DFT results

r2SCAN+rVV10 with HSE06 band edges predicts that HfSe₂ monolayer supported on CoSi₂(110) (remark: this method failed a lab check: a barrier's change between two contacts, against spectra) has an electron Schottky barrier of 0.313 eV and a hole Schottky barrier of 0.823 eV.